Crystal; Case; Theory; Remark; Imag. freq. (rest of host fixed) [cm-1]; Internuclear distance r between the attacked silicon and the leaving carbon [Å]; Separation between the Si under attack and the incoming molecule's O [Å]; O(molecule)–H(transferred) distance [Å]; Distance between the leaving C and the transferred H [Å]
amorphous hydrogenated silicon carbide (a-SiC:H) containing 42 at.% hydrogen (Si40C44H60 model); reaction Si-C + CH3OH → Si-OCH3 + H-C of one molecule with one Si-C bond, at one 1.89 Å bond picked for a low product, with the attacked Si bonded to 4 C, and the leaving C to 1 H and 3 Si at angles of 84°, 113° and 116° to the bond, at the transition state; r2SCAN+rVV10; the glass is a bond-switching model; 316; 2.46; 1.94; 1.01; 1.92